Computed values

According to r²SCAN, Co21Ir2Pt6 (C2/m, monoclinic) (remark: the crystal is unstable) has an energy given off on taking up solid S of 1.60 eV per S atom.
According to r²SCAN, Co21B6Sb2 (Fm-3m, cubic) (remark: the crystal is unstable) has an energy given off on taking up solid S of 1.12 eV per S atom.